Computed values

| Crystal | Symmetry | Theory | Enthalpy of formation [eV/atom] |
|---|---|---|---|
| Ni10SmSi2 | P4/nmm | PBE | -0.42 |